[harmonic transition-state theory on rev-vdW-DF2] reaction CH4* → CH3* + H* on Ru/Si-terminated CsCl-type RuSi(110) precovered with 8.2 CH3 per nm², 0.97 nm² cell (remark: this method missed its lab check on clean surfaces' barriers; the barrier may be too high, as the path starts above the reactants' lowest state; the surface itself rearranges; the layer rearranges into a higher form than its reference, and a lower one may exist): log10 of the reactive sticking probability at 300 °C, assuming no blocking by the layer = -18.5
[harmonic transition-state theory on RPBE//rev-vdW-DF2] CH₃CH₂OH(a) → CH₂CH₂OH(a) + H(a) on Ru(0001) precovered with 1.3 hexafluoroacetylacetonato ligands/nm², 1.59 nm² cell, hfac: hexafluoroacetylacetonate (remark: any barrier to entering the layer is left out): log10 of the reactive sticking probability at 300 °C, assuming no blocking by the layer = -9.7
[harmonic transition-state theory on RPBE//rev-vdW-DF2] Cl loss from SiCl₄* to give SiCl₃* and Cl* on the Si-terminated (110) facet of Mo₃Si already carrying 5.9 I adatoms per nm², 1.35 nm² cell (remark: the layer rearranges into a higher form than its reference, and a lower one may exist; DFT didn't follow the whole path; may be too fast, as any rise to the separated fragments isn't counted): log10 of the reactive sticking probability at 300 °C, assuming no blocking by the layer = -41.7
[harmonic transition-state theory on rev-vdW-DF2] (CH₃)₃CNH₂* → CH₃C(CH₂)(CH₃)NH₂* + H* on Cp-precovered Ir(111) (1.9 Cp/nm²), 1.61 nm² cell (remark: this method missed its lab check on clean surfaces' barriers; the layer has a lower arrangement that the search missed; any barrier to entering the layer is left out; may be too fast, as any rise to the separated fragments isn't counted): log10 of the reactive sticking probability at 300 °C, assuming no blocking by the layer = -0.9
[harmonic transition-state theory on RPBE//rev-vdW-DF2] the reaction SiH3CH3* → SiH2CH3* + H* on Si-terminated PtSi(011) (axes b < a < c) precovered with 17.7 Pt per nm², 1.58 nm² cell (remark: no saddle was found on the path): base-10 logarithm of the reactive sticking coefficient at 300 °C = -4.0
[harmonic transition-state theory on RPBE//rev-vdW-DF2] the reaction SiH(CH3)3* → Si(CH3)3* + H* on Mo(110) precovered with 5.3 I per nm², 1.12 nm² cell (remark: any barrier to entering the layer is left out; may be too fast, as any rise to the separated fragments isn't counted): log10 of the reactive sticking probability at 300 °C, assuming no blocking by the layer = -22.1
[harmonic transition-state theory on optB88-vdW//rev-vdW-DF2] Si₃H₈* → SiH₃SiH₂* + SiH₃* on silicon-terminated C54-TiSi₂(111) with 15.4 preadsorbed F/nm², 1.36 nm² cell (remark: the same calculation in rev-vdW-DF2 missed its lab check on clean surfaces' barriers; the layer has a lower arrangement that the search missed; the surface itself rearranges; counts from the reactant's rearranged layer; the top may be too high, as its layer is in a higher form than the reactant's; may include a further rebuilding of the surface; only an estimate, as no saddle converged): log10 of the reactive sticking probability at 300 °C, assuming no blocking by the layer = -28.6
[harmonic transition-state theory on optB88-vdW//rev-vdW-DF2] reaction Cu(P(CH3)3)(acac)* → Cu(P(CH3)3)* + acac* on Al-terminated θ-CuAl2(001) precovered with 8.2 O per nm², 1.83 nm² cell, acac: acetylacetonate (remark: the same calculation in rev-vdW-DF2 missed its lab check on clean surfaces' barriers; the layer has a lower arrangement that the search missed; the saddle has no imaginary mode on a rigid slab; the surface itself rearranges; counts from the reactant's rearranged layer; the search may have missed a lower arrangement of the layer; any barrier to entering the layer is left out; the saddle is mainly another motion than the bond's breaking): log10 of the reactive sticking probability at 300 °C, assuming no blocking by the layer = 0.0
[harmonic transition-state theory on r2SCAN+rVV10//rev-vdW-DF2] surface step SiH₃CH₃* → CH₃* + SiH₃* on Si-terminated tetragonal MoSi₂(112) with a preadsorbed Si coverage of 16.9 nm⁻², 1.24 nm² cell (remark: the same calculation in rev-vdW-DF2 missed its lab check on clean surfaces' barriers; the layer has a lower arrangement that the search missed; the surface itself rearranges; counts from the reactant's rearranged layer; the top may be too high, as its layer is in a higher form than the reactant's): base-10 logarithm of the reactive sticking coefficient at 300 °C = -13.2
[harmonic transition-state theory on RPBE//rev-vdW-DF2] reaction Co(iPr-amd)2* → Co(iPr-amd)* + iPr-amd* on Si-terminated CoSi2(111) precovered with 5.4 Cl per nm², 1.49 nm² cell, iPr-amd: N,N'-diisopropylacetamidinate (remark: a lower path may have been missed; may be too fast, as any rise to the separated fragments isn't counted; may be bound too weakly, as this method favours another spin): log10 of the reactive sticking probability at 300 °C, assuming no blocking by the layer = -35.4
[harmonic transition-state theory on optB88-vdW//rev-vdW-DF2] reaction Rh(acac)(cod)* → Rh(cod)* + acac* on Rh(211) precovered with 7.9 O per nm², 1.78 nm² cell, acac: acetylacetonate, cod: 1,5-cyclooctadiene (remark: the same calculation in rev-vdW-DF2 missed its lab check on clean surfaces' barriers; any barrier to entering the layer is left out; only an estimate, as no saddle converged; may be too fast, as any rise to the separated fragments isn't counted): log10 of the reactive sticking probability at 300 °C, assuming no blocking by the layer = 0.0
[harmonic transition-state theory on RPBE//rev-vdW-DF2] reaction Ni(CH2CHCH2)(Cp)* → Ni(CH2CHCH2)* + (Cp)* on Ni/Si-terminated NiSi(111) precovered with 5.2 Cl per nm², 1.16 nm² cell (remark: the saddle has no imaginary mode on a rigid slab; the layer rearranges into a higher form than its reference, and a lower one may exist; the search may have missed a lower arrangement of the layer; DFT didn't follow the whole path; may be too fast, as any rise to the separated fragments isn't counted): log10 of the reactive sticking probability at 300 °C, assuming no blocking by the layer = -25.1
[harmonic transition-state theory on r2SCAN+rVV10//rev-vdW-DF2] the reaction SiHCl3* → SiHCl2* + Cl* on Si-terminated NiSi2(111) precovered with 8.7 Cl per nm², 1.15 nm² cell (remark: the same calculation in rev-vdW-DF2 missed its lab check on clean surfaces' barriers; the barrier may be too high, as the path starts above the reactants' lowest state; the surface itself rearranges; the layer rearranges into a higher form than its reference, and a lower one may exist): log10 of the reactive sticking probability at 300 °C, assuming no blocking by the layer = -29.5
[harmonic transition-state theory on rev-vdW-DF2] reaction ScCp3* → Sc(cyclo[CCHCHCHCH])Cp2* + H* on Al/Sc-terminated Al3Sc(111) precovered with 6.9 H per nm², 2.03 nm² cell (remark: this method missed its lab check on clean surfaces' barriers; the surface itself rearranges; the search may have missed a lower arrangement of the layer; any barrier to entering the layer is left out; only an estimate, as no saddle converged; may be too fast, as any rise to the separated fragments isn't counted): log10 of the reactive sticking probability at 300 °C, assuming no blocking by the layer = -1.0
[harmonic transition-state theory on r2SCAN+rVV10//rev-vdW-DF2] NiCl₂* dissociation to NiCl* and Cl* on the Al/Ni-terminated NiAl(110) surface at a preadsorbed CH₃CH(CH₂)CH₃ coverage of 3.2 nm⁻², 0.94 nm² cell (remark: the same calculation in rev-vdW-DF2 missed its lab check on clean surfaces' barriers; any barrier to entering the layer is left out): log10 of the reactive sticking probability at 300 °C, assuming no blocking by the layer = 0.0
[harmonic transition-state theory on optB88-vdW//rev-vdW-DF2] surface reaction SiH₂Cl₂_ad → SiHCl₂_ad + H_ad on Si-terminated WSi₂(112) (tetragonal phase) in the presence of 12.9 coadsorbed O per nm², 1.24 nm² cell (remark: the same calculation in rev-vdW-DF2 missed its lab check on clean surfaces' barriers; the barrier may be too high, as the path starts above the reactants' lowest state; the surface itself rearranges; the layer rearranges into a higher form than its reference, and a lower one may exist; may include a further rebuilding of the surface): log10 of the reactive sticking probability at 300 °C, assuming no blocking by the layer = -16.6
[harmonic transition-state theory on rev-vdW-DF2] bond scission in CH₄* yielding CH₃* + H* on Si-terminated NbSi₂(101̄2) after adsorption of an additional 15.6 Si atoms nm⁻², 1.53 nm² cell (remark: this method missed its lab check on clean surfaces' barriers; the layer has a lower arrangement that the search missed; the layer is metastable; may be too fast, as any rise to the separated fragments isn't counted): base-10 logarithm of the reactive sticking coefficient at 300 °C = -16.2